Simulation summary

Within HSE06, a manganese-for-hafnium substitution (Mn_Hf) in hafnon (HfSiO4) (charge -2, spin 5/2, about D2d symmetry, nucleus: O with 1 Si at 1.63 Å and 2 Hf at 2.07 to 2.33 Å, 4.57 Å from the atom with the most spin, mean of 4 alike) is found to have a principal component of A(¹⁷O) with the smallest absolute value of -0.25 MHz, a ¹⁷O principal hyperfine coupling constant (middle by magnitude) of -0.26 MHz, a principal component of A(¹⁷O) with the largest absolute value of -0.66 MHz and a core spin-polarisation contribution to A_iso(¹⁷O) of 0.02 MHz. Within G0W0@ωB97X-D3(BJ)//ωB97X-D3(BJ), gaseous Ti(C5Me5)(OMe) (name: methoxo(pentamethylcyclopentadienyl)titanium) (remark: not checked against measurements) is found to have a binding energy of the occupied level numbered 7 from the HOMO, degenerate sets counted once of 12.5 eV, a binding energy of the occupied level numbered 8 from the HOMO, degenerate sets counted once of 13.3 eV, a binding energy of the occupied level numbered 9 from the HOMO, degenerate sets counted once of 13.9 eV, a binding energy of the occupied level numbered 10 from the HOMO, degenerate sets counted once of 14.4 eV, a binding energy of the occupied level numbered 11 from the HOMO, degenerate sets counted once of 14.4 eV and a binding energy of the occupied level numbered 12 from the HOMO, degenerate sets counted once of 14.5 eV. Within HSE06, Mg on Si's site next to Sc on Si's site in 4H-SiC [P63mc] (4H polytype, charge -1, spin 1, on the hexagonal site of Si and the quasi-cubic site of Si, about C1 symmetry, nucleus: Si with 4 C at 1.85 to 1.89 Å, 3.44 Å from the atom with the most spin) (remark: the ground state is unsure; the isotropic part lacks core polarization) is found to have a ²⁹Si HFC Axx (principal value of smallest magnitude) of 13.9 MHz, a ²⁹Si A-tensor principal component of second-largest magnitude of 15.4 MHz and a ²⁹Si A-tensor eigenvalue of greatest magnitude of 16.1 MHz. Co_i in amorphous GeO2 (q = +2, EF = Eg/2 above the VBM, average of the lowest-energy sites of all cells) was studied in HSE06 on r²SCAN geometries (remark: not checked against measurements; a learned potential made the glass), where its dissolution energy with respect to a free Co atom equals -4.50 eV. Vacancy-assisted rhodium migration in TiSi2 [Cmcm, no. 63] (replacing titanium, paired with a titanium vacancy, with a < c < b) was studied in PBEsol on r²SCAN geometries (remark: not checked against measurements; activation energies built on it missed their lab check), where its migration energy along [100] equals 4.34 eV, its upper-bound migration barrier for diffusion in the (010) plane equals 4.79 eV, its upper-bound activation energy for migration in three dimensions equals 6.41 eV and its maximum saddle-point energy of the dopant-moving jumps, with the lowest dopant–vacancy pair as zero equals 4.34 eV. Within r²SCAN-D4/SMD//B3LYP-D4, the aqueous Si(GeH3)(OH)2-GeH3 + HF reaction (Si–Ge cleavage, SiGe cluster model) (associative pathway, 6 additional explicit waters, etchant concentration 1 mol/L) (remark: this method missed its lab check; ωB97M-V's barriers for Ge and SiGe are far above those from measured etch rates) is found to have a Gibbs energy of activation at 25 °C taken as the largest increase from the reactants or any preceding minimum of 48.5 kJ/mol and a log10 of the per-bond transition state theory rate in s⁻¹ at 25 °C in 1 M etchant of 4.3. Within r²SCAN+rVV10, a surface Cl atom (bonded to Si of the adsorbate; 3.6 Å above the adsorbate-free surface's top heavy atom) beside reacted Si2H6 (split into ClH3Si (with Cl from the slab, with no bond to the surface) and SiH3 (on Ge)) on Si0.5Ge0.5(100)-(2×1), with one Cl on each dimer atom (coverage 0.82 per nm²) (remark: one random arrangement of the alloy; other products may be lower) is found to have a Cl–Si bond length to the adsorbate of 2.06 Å. Within optB88-vdW//rev-vdW-DF2, the reaction SiHCl3* → SiHCl2* + Cl* on Si-terminated NbSi2(10-12) precovered with 7.8 CH3 per nm² (1.53 nm² cell) (remark: the same calculation in rev-vdW-DF2 missed its lab check on clean surfaces' barriers; the barrier may be too high, as the path starts above the reactants' lowest state; the surface itself rearranges; the layer rearranges into a higher form than its reference, and a lower one may exist; may include a further rebuilding of the surface; the barrier may be too low, as DFT didn't follow the whole path) is found to have a transition-state energy referenced to the vapor-phase reactant of 2.09 eV.